AlGaO3 in R-3, -1.5% biaxial strain in the (0001) plane; GGA-PBEsol; reciprocal of the direction-averaged inverse hole effective mass: 1.583 m₀; elastic strain energy: 7.043 meV atom⁻¹; average in-plane stress (σxx + σyy)/2 (tensile > 0): -8.023 GPa